Computed values

Cs2TlInCl6 [R3m], 2 + 2 superlattice | HSEsol | calculated band gap 1.09 eV